Calculated properties

## hexagonal tungsten carbide in P6̄m2, No. 187, -1.5% biaxial strain in the (11-20) plane
DFT-PBEsol results
density of electronic states g(E) within roughly 0.2 eV on either side of the Fermi level: 0.150 states/eV per atom
average electron speed at the Fermi level: 5.494 10⁵ m/s
E_strained − E_unstrained: 13.62 meV/atom
average in-plane stress (σ_xx + σ_yy)/2 (tensile > 0): -13.87 GPa

## rhombohedral Sc₂GeAt₂ in R3̄m, No. 166
TM results
density of electronic states g(E) within roughly 0.2 eV on either side of the Fermi level: 0.148 states/eV per atom

## MgIrSn2 in Cmcm, +1.5% uniaxial strain along [001]
MS-PBEl results
density of electronic states g(E) within roughly 0.2 eV on either side of the Fermi level: 0.277 states/eV per atom

## tetragonal Hf₂NiRh in P4/mmm, No. 123
hybrid DFT (HSE06) results
density of electronic states g(E) within roughly 0.2 eV on either side of the Fermi level: 0.537 states/eV per atom

## tetragonal HfMoN₂ in P4/mmm, No. 123, on the lattice of TiMoN2
DFT-PBEsol results
density of electronic states g(E) within roughly 0.2 eV on either side of the Fermi level: 0.536 states/eV per atom
average electron speed at the Fermi level: 5.760 10⁵ m/s

## cubic ScNi₄Cu in F4̄3m, No. 216
DFT-PBEsol results
density of electronic states g(E) within roughly 0.2 eV on either side of the Fermi level: 1.040 states/eV per atom

## tetragonal TaTi₅Fe₂ in P4̄m2, No. 115
r²SCAN-L results
density of electronic states g(E) within roughly 0.2 eV on either side of the Fermi level: 1.382 states/eV per atom

## monoclinic Hf₂TiTe₆ in C2/m, No. 12
vdW-DF2 results
density of electronic states g(E) within roughly 0.2 eV on either side of the Fermi level: 0.339 states/eV per atom

## monoclinic RuAgCu₂ in P2/m, No. 10, +3.6% biaxial strain in the (001) plane, other dimensions held
DFT (r2SCAN) results
density of electronic states g(E) within roughly 0.2 eV on either side of the Fermi level: 0.480 states/eV per atom
average electron speed at the Fermi level: 4.747 10⁵ m/s
E_strained − E_unstrained: 42.59 meV/atom
average in-plane stress (σ_xx + σ_yy)/2 (tensile > 0): 12.72 GPa

## tetragonal NiCu₇ in I4/mmm, No. 139
WC results
density of electronic states g(E) within roughly 0.2 eV on either side of the Fermi level: 0.390 states/eV per atom

## tetragonal SrBaBi in I4/mmm, No. 139, on the lattice of SrBaSb
optB88-vdW results
density of electronic states g(E) within roughly 0.2 eV on either side of the Fermi level: 0.465 states/eV per atom

## BaGdS2 in R-3m, -1.2% biaxial strain in the (0001) plane
DFT-PBEsol results
density of electronic states g(E) within roughly 0.2 eV on either side of the Fermi level: 0.728 states/eV per atom
average electron speed at the Fermi level: 3.088 10⁵ m/s
spin polarization near the Fermi level: -55.87 %
largest local spin magnetic moment μ_spin: 6.719 μ_B
E_strained − E_unstrained: 2.277 meV/atom
average in-plane stress (σ_xx + σ_yy)/2 (tensile > 0): -1.167 GPa

## cubic arsenic monosulfide in Fm3̄m, No. 225, at 4.5 GPa
r²SCAN+D3(BJ) results
density of electronic states g(E) within roughly 0.2 eV on either side of the Fermi level: 0.530 states/eV per atom
average electron speed at the Fermi level: 12.90 10⁵ m/s
enthalpy relative to the C2/c phase: 284.1 meV/atom

## Cr3Si-type Nb₃Pt
vdW-DF3-opt2 results
density of electronic states g(E) within roughly 0.2 eV on either side of the Fermi level: 1.314 states/eV per atom

## AlBiTe in Cmc21, on the lattice of AlBiSe
DFT-PBEsol results
density of electronic states g(E) within roughly 0.2 eV on either side of the Fermi level: 0.229 states/eV per atom

## orthorhombic Ru₂CoNiSi₄ in Cmmm, No. 65, +1.5% biaxial strain in the (010) plane, other dimensions held
DFT (LDA) results
remark: doubtful: the average over energy may be far from the value at the Fermi level itself, and can even change the other way
density of electronic states g(E) within roughly 0.2 eV on either side of the Fermi level: 0.665 states/eV per atom

## orthorhombic TiMoAs₂ in Pmc2₁, No. 26, +2% uniaxial strain along [001]
DFT-PBEsol results
density of electronic states g(E) within roughly 0.2 eV on either side of the Fermi level: 0.462 states/eV per atom
E_strained − E_unstrained: 3.368 meV/atom
uniaxial normal stress (compression negative): 3.262 GPa

## cubic barium metaplumbate
LAK results
density of electronic states g(E) within roughly 0.2 eV on either side of the Fermi level: 0.442 states/eV per atom

## orthorhombic PuPt in Cmcm, No. 63
LDA (VWN) results
density of electronic states g(E) within roughly 0.2 eV on either side of the Fermi level: 3.810 states/eV per atom
average electron speed at the Fermi level: 0.962 10⁵ m/s
spin polarization near the Fermi level: 87.01 %
largest local spin magnetic moment μ_spin: 4.798 μ_B

## cubic MnFe₂Al in F4̄3m, No. 216
hybrid DFT (HSE06) results
remark: not the ground state
density of electronic states g(E) within roughly 0.2 eV on either side of the Fermi level: 0.333 states/eV per atom
spin polarization near the Fermi level: -23.91 %
largest local spin magnetic moment μ_spin: 3.696 μ_B

## rhombohedral FePd₂Au in R3̄m, No. 166
PBEsol+SOC results
density of electronic states g(E) within roughly 0.2 eV on either side of the Fermi level: 0.662 states/eV per atom
largest local spin magnetic moment μ_spin: 2.980 μ_B
largest magnitude of the atomic orbital moment μ_L: 0.081 μ_B

## orthorhombic Au₃In in Pmmn, No. 59, +2.25% biaxial strain in the (001) plane
DFT (r2SCAN) results
density of electronic states g(E) within roughly 0.2 eV on either side of the Fermi level: 0.311 states/eV per atom
average in-plane stress (σ_xx + σ_yy)/2 (tensile > 0): 1.780 GPa

## tetragonal Ti₂ZnGa in P4/mmm, No. 123, +3.6% biaxial strain in the (001) plane, other dimensions held
hybrid DFT (HSE06) results
density of electronic states g(E) within roughly 0.2 eV on either side of the Fermi level: 0.492 states/eV per atom

## VRh3 in Pm-3m, +1.6% biaxial strain in the (001) plane
DFT (r2SCAN) results
remark: doubtful: the average over energy may be far from the value at the Fermi level itself, and can even change the other way
density of electronic states g(E) within roughly 0.2 eV on either side of the Fermi level: 0.579 states/eV per atom

## rhombohedral Nb₃W₃Ga₂ in R32, No. 155, +1.5% biaxial strain in the (11-20) plane
rSCAN results
density of electronic states g(E) within roughly 0.2 eV on either side of the Fermi level: 0.968 states/eV per atom

## rhombohedral In₂PbFeCl₆ in R3̄, No. 148
AM05 results
density of electronic states g(E) within roughly 0.2 eV on either side of the Fermi level: 0.758 states/eV per atom
spin polarization near the Fermi level: -100 %
largest local spin magnetic moment μ_spin: 3.460 μ_B

## orthorhombic Hf₂Ti₂Mn₃Ir in Pmmm, No. 47, +1.6% biaxial strain in the (100) plane
DFT (r2SCAN) results
remark: doubtful
density of electronic states g(E) within roughly 0.2 eV on either side of the Fermi level: 0.662 states/eV per atom
spin polarization near the Fermi level: -74.48 %
largest local spin magnetic moment μ_spin: 1.254 μ_B

## rhombohedral Pt₂Au₃ in R3̄m, No. 166, at 2 GPa
DFT (r2SCAN) results
density of electronic states g(E) within roughly 0.2 eV on either side of the Fermi level: 0.428 states/eV per atom

## UCuP2 in I4/mmm, +4.5% biaxial strain in the (001) plane, other dimensions held
AM05 results
density of electronic states g(E) within roughly 0.2 eV on either side of the Fermi level: 1.653 states/eV per atom
spin polarization near the Fermi level: 76.21 %
largest local spin magnetic moment μ_spin: 1.634 μ_B

## L12 NbCo₃, +1.6% uniaxial strain along [001]
N12 results
density of electronic states g(E) within roughly 0.2 eV on either side of the Fermi level: 1.020 states/eV per atom
average electron speed at the Fermi level: 2.551 10⁵ m/s
E_strained − E_unstrained: 2.073 meV/atom
uniaxial normal stress (compression negative): 4.114 GPa

## tetragonal Ce₃Ni₂B₂N₃ in I4/mmm, No. 139, -1% biaxial strain in the (001) plane
SOGGA11 results
density of electronic states g(E) within roughly 0.2 eV on either side of the Fermi level: 1.016 states/eV per atom

## monoclinic ZrTa₂Mo₂C₅ in C2/m, No. 12, +1% biaxial strain in the (100) plane
DFT (r2SCAN) results
density of electronic states g(E) within roughly 0.2 eV on either side of the Fermi level: 0.218 states/eV per atom
E_strained − E_unstrained: 4.141 meV/atom
average in-plane stress (σ_xx + σ_yy)/2 (tensile > 0): 5.774 GPa